crystal & system & theory & Zn-O Wiberg bond order (bond to the leaving group) & intrinsic atomic orbital charge on the central Zn [e] & intrinsic atomic orbital charge on the leaving O [e] & HOMO energy [eV] & LUMO energy (may be a diffuse state) [eV] \\
\hline
aqueous species Zn(OH)(H$_{2}$O)$_{2}$–OIn(OH)$_{2}$(H$_{2}$O) & prior to attack on the bond marked by the dash & ωB97M-V/SMD//B3LYP-D4 & 0.16 & 1.56 & -1.03 & -10.295 & 0.027 \\